At the transition-state theory on HSE06-D3(BJ)//r2SCAN+rVV10 level, the etch step (*N)2(*NH)Si(NH2) + HF(g) + MeOH(g) → (*N)2(*NH)SiF + CH3OH(g) + NH3(g) (HF replacing NH2, with MeOH as the proton's relay) on (0001) surface of β-Si3N4 with 6.0 NH2 nm⁻² and 6.0 NH nm⁻² (1.50 nm^2 surface supercell) (remark: r2SCAN+rVV10 missed its lab check on barriers; other bonds change too) shows a log10 of the rate constant (s⁻¹) from the adsorbed state at 25 °C of -10.0, a log10 of the rate constant (s⁻¹) from the adsorbed state at 250 °C of -0.1 and a log10 of the rate constant (s⁻¹) from the adsorbed state at 600 °C of 5.3.
At the transition-state theory on r2SCAN+rVV10 level, the etch step (*O)SiF3 + HF(g) → *OH + SiF4(g) (HF breaking the last Si-O back bond; once the site has reacted with 2 HF) on amorphous SiO2 surface with 4.1 OH nm⁻² (initial bond lengths at one Si site: Si–F 1.56, 1.57, 1.57 Å, Si–O 1.60 Å, cell area 1.45 nm²) (remark: this method missed its lab check on barriers; a lower path may exist; one patch of a glass that a learned potential made; one site of one small amorphous model; the surface is metastable, as it has a lower form) shows a log10 of the rate constant (s⁻¹) from the adsorbed state at 25 °C of -8.9, a log10 of the rate constant (s⁻¹) from the adsorbed state at 250 °C of 0.1 and a log10 of the rate constant (s⁻¹) from the adsorbed state at 600 °C of 4.9.
According to transition-state theory on rev-vdW-DF2//r2SCAN+rVV10, the reaction Si3H8(g) → Si3H7* + H* (dissociative adsorption) at neighbouring atoms of two dimers in one row (bare Si and bare Si) on otherwise H-covered Si(001)-2×1 (2.36 nm² cell) (remark: r2SCAN+rVV10 missed its lab check on barriers) has a log10 of the rate constant in s⁻¹ from the adsorbed state at 1000 °C of 12.0.
At the transition-state theory on r2SCAN+rVV10 level, the ligand transfer O* + Hacnac → O-H* + acnac* (acnac = 4-iminopent-2-en-2-olate), which hands acnac to a top Al atom (originally bonded to 3 O) on clean α-Al2O3(0001) (1.37 nm^2 surface supercell) (remark: not checked against measurements) shows a log10 of the rate constant (s⁻¹) from the adsorbed state at 150 °C of 9.6, a log10 of the rate constant (s⁻¹) from the adsorbed state at 250 °C of 10.2 and a log10 of the rate constant (s⁻¹) from the adsorbed state at 350 °C of 10.7.
According to transition-state theory on rev-vdW-DF2//r2SCAN+rVV10, the reaction H* + H* → H2(g) (recombinative desorption) at facing atoms of two dimer rows (Ge-H and Sn-H) on Ge(001)-2x1:H (periodic surface cell, 2.56 nm²) (remark: r2SCAN+rVV10 missed its lab check on barriers) has a common logarithm of the reaction rate constant over the barrier (s⁻¹) at T = 300 °C of 2.4, a common logarithm of the reaction rate constant over the barrier (s⁻¹) at T = 400 °C of 4.1 and a common logarithm of the reaction rate constant over the barrier (s⁻¹) at T = 500 °C of 5.3.
At the transition-state theory on r2SCAN+rVV10 level, the etch step (*Ge)2(*GeH)Ge(SH) + HF(g) + HF(g) → (*Ge)2GeF(SH) + *GeH2 + HF(g) (HF breaking the Ge-Ge dimer bond, with a second HF as the proton's relay) on half-SH, half-H terminated Ge(100)-(2×1) surface (one of each per dimer, every SH on the same side of the row) (site Ge with starting Ge–S and Ge–Ge distances of 2.26 and 2.45, 2.46, 2.50 Å, cell 1.28 nm²) (remark: this method missed its lab check on barriers; the relay never takes the proton) shows a log10 of the rate constant (s⁻¹) from the adsorbed state at 25 °C of -14.6, a log10 of the rate constant (s⁻¹) from the adsorbed state at 250 °C of -2.6 and a log10 of the rate constant (s⁻¹) from the adsorbed state at 600 °C of 3.8.
At the transition-state theory on HSE06-D3(BJ)//r2SCAN+rVV10 level, the reaction C2H5* + H* → C2H6(g) (recombinative desorption) at two neighbouring top atoms (In-C2H5 and In-H) on H-passivated InN(0001), except at the reaction site (0.75 ML H coverage, 1.30 nm² surface cell) (remark: r2SCAN+rVV10 missed its lab check on barriers) shows a common logarithm of the reaction rate constant over the barrier (s⁻¹) at T = 400 °C of -0.6, a common logarithm of the reaction rate constant over the barrier (s⁻¹) at T = 550 °C of 2.0 and a common logarithm of the reaction rate constant over the barrier (s⁻¹) at T = 700 °C of 3.7.
According to transition-state theory on rev-vdW-DF2//r2SCAN+rVV10, the reaction ZnEt* → Zn* + Et* (further dissociation; following ZnEt2 → ZnEt* + Et*; the grafted Zn is bonded to one O of the surface) on bare wz-ZnO(10-10) surface (periodic surface cell, 1.34 nm²) (remark: not checked against measurements; a lower path may exist) has a common logarithm of the reaction rate constant over the barrier (s⁻¹) at T = 100 °C of -15.5, a common logarithm of the reaction rate constant over the barrier (s⁻¹) at T = 200 °C of -9.6, a common logarithm of the reaction rate constant over the barrier (s⁻¹) at T = 300 °C of -5.7 and a common logarithm of the reaction rate constant over the barrier (s⁻¹) at T = 400 °C of -2.9.